orthorhombic VCo3B4 (No. 25) by r2SCAN -> volume 8.1 Å3/atom
K2Na3(CN2)2(N3) (P1) by r2SCAN -> volume 15.1 Å3/atom
anti-K2NiF4-type Sr4P2O by r2SCAN -> volume 26.4 Å3/atom
triclinic CuNbOCl4 (No. 1) by r2SCAN+rVV10 -> volume 21.2 Å3/atom